{"formula": "alpha-alumina", "sg": "R-3c, No. 167", "case": "Mo_Al defect, charge +2, spin 1/2, about C1 symmetry, nucleus: O with 3 Al at 1.89 to 2.07 Å and 1 Mo at 2.02 Å, 2.02 Å from the atom with the most spin", "xc": "HSE06 hybrid DFT", "principal ¹⁷O hyperfine value (smallest in size) [MHz]": 2.06, "principal ¹⁷O hyperfine value (middle in size) [MHz]": 3.02, "principal ¹⁷O hyperfine value (largest in size) [MHz]": -16.5, "core-polarization part of the isotropic ¹⁷O hyperfine coupling [MHz]": 3.69}
{"formula": "β-gallium oxide", "case": "nearest-neighbor C_O–Vac_O pair, charge -1, spin 1/2, on the O site with 3 Ga at a mean 1.91 Å and the O site with 4 Ga at a mean 2.01 Å, about Cs symmetry, nucleus: O with 3 Ga at 1.84 to 1.94 Å, 3.27 Å from the atom with the most spin, mean of 2 alike", "xc": "HSE06 hybrid DFT", "remark": "this charge is never the stable one", "principal ¹⁷O hyperfine value (smallest in size) [MHz]": -9.70, "principal ¹⁷O hyperfine value (middle in size) [MHz]": -9.80, "principal ¹⁷O hyperfine value (largest in size) [MHz]": -15.8, "core-polarization part of the isotropic ¹⁷O hyperfine coupling [MHz]": 1.34}